* lithium copper nitride Li2CuN (space group P6/mmm): HSE06 calculated band gap 0.56 eV